TiN(001)/amorphous HfO2/TiN(001), Hf atom (bonded to 5 O at 2.02 to 2.21 Å, 1 H at 2.14 Å and 1 N at 2.42 Å; bonded to the added H; 2.5 Å into the amorphous HfO2 from the electrode's outer plane) at interstitial H (1.6 Å into the amorphous HfO2 from the electrode's outer plane) in a stack / r2SCAN (remark: one small model of the interface; the stack has a lower, rebuilt form; includes a wider rearrangement of the stack; atoms move off their sites) / Bader charge of Hf (ground state): 2.67 e / gain of electrons on the atom with a core hole (in the bands within about 1 eV of the Fermi level): 0.48
O diffusion along the coincidence interface of Ru(0001) with Al-terminated α-Al2O3(0001), 3:1 surface unit cells, twist angle 30°, in-plane strain in Al2O3 of -1.6% and -1.6% / RPBE (remark: the same calculation in r2SCAN missed its lab check; an idealized interface; some host atoms leave their sites in the lowest form; the cell's two interfaces act on each other across the thin layer) / energy of the interstitial O above the most stable state of O there: 0.00 eV
adsorbed Ti monomer on Si(100)-(2×1) with one H at each end of every surface dimer, including reactions with the surface / HSE06+D3(BJ)//r²SCAN+rVV10 (remark: the same calculation in r2SCAN+rVV10 missed its lab check; an atom lies within the surface; it reacts with the surface, and a lower structure may well be missing) / binding energy against the free atom (positive if bound): 3.23 eV
dissociation of adsorbed H2O2 into adsorbed OOH and H on the Rh(111) surface precovered with 1.9 MeCp ligands per nm², surface cell area 1.57 nm² / harmonic transition-state theory on optB88-vdW//rev-vdW-DF2 (remark: the same calculation in rev-vdW-DF2 missed its lab check on clean surfaces' barriers; any barrier to entering the layer is left out) / log10 of the reaction probability per collision from the gas (300 °C, if the layer doesn't block it): -0.1
Ru(0001), with a quarter layer of O in hcp hollows (2×2), band of the antisymmetric N-C stretch of CH3 bonded to N (the higher in wavenumber of 2 such; 2 modes per cell) at the reacting site after the step Ti(NMe2)4 → Ti(NMe2)3* + NMe2*, 1.0 nm² cell / PBEsol (remark: the product may have lower forms) / mean length of the stretching bonds: 1.438 Å
amorphous In-Ga-Zn oxide (In:Ga:Zn = 2:1:3), hydroxyl's O at interstitial H (charge -1; with two electrons trapped on metals) / HSE06 on r²SCAN geometries (remark: such values missed their lab check; a learned potential made the glass; most sites may ionize in a larger cell; some sites aren't minima in HSE06; most sites include a lasting rearrangement of the glass; most sites are probably less stable than at charge +1) / size of the quadrupole coupling C_Q of ¹⁷O (mean over the 4 sites where it's bonded to 3 Zn): 4.46 MHz
reaction Ti(CH2)(CH3)Cp2* → Ti(CH3)Cp2* + CH2* on Si/Ti-terminated Ti5Si3(0001) / rev-vdW-DF2 (remark: this method missed its lab check; a bond is so stretched that an adsorbate may be little more than its pieces; the program warned about an electronic state; an adsorbate's ring lies on the surface, and has nearly left its metal; the barrier may be far too high, as the path may not begin at the reactant's lowest pose) / activation barrier from the adsorbed reactant: 1.02 eV
antipolar Pbca phase of Hf0.5Zr0.5O2 with Ho substituted on 6.25% of the cation sites and 1.56% of the O sites vacant for charge compensation, 0 GPa, Hf15Zr15Ho2O63 quasirandom supercell, single configuration / LDA (remark: not checked against measurements; 4f levels left out) / calculated band gap (counting any defect levels): 3.5 eV
amorphous indium-gallium oxide (1:1 In:Ga), Ga atom (bonded to 4 O at 1.83 to 1.90 Å), defect-free, melt-quenched sample 8 / r²SCAN with semicore states (remark: such values missed their lab check; a learned potential made the glass; the sign means little, as η is near 1) / quadrupole coupling C_Q of ⁷¹Ga: -10.3 MHz
Hf in P63/mmc, cleavage on the (10-10) plane, cut between atomic planes 1.84 Å apart / r2SCAN (remark: r2SCAN probably overstates the clean faces' magnetism) / largest atomic magnetic moment (at a rigid opening of 3.6 Å): 0.22 μB / largest atomic magnetic moment (rigidly separated, far apart): 0.24 μB
bare (10-10) surface of wurtzite ZnO, reaction Ta(NMe2)5 → Ta(NMe2)4* + NMe2* (dissociative adsorption), 1.34 nm² surface cell / r²SCAN+rVV10 / length of the new Ta-O bond in the product: 1.89 Å / length of the new N-Zn bond in the product: 1.94 Å
α-Al2O3 in R-3c, C on O's site next to Ge on Al's site, charge +1, spin 1, about C1 symmetry, nucleus: Ge with 1 C at 1.86 Å and 5 O at 1.86 to 2.03 Å, part of the defect, 1.86 Å from the atom with the most spin / PBEsol on HSE06 geometries (remark: the isotropic part lacks core polarization) / isotropic ⁷³Ge hyperfine coupling a: 21.4 MHz / axial ⁷³Ge hyperfine coupling b (A∥ = a + 2b): 0.35 MHz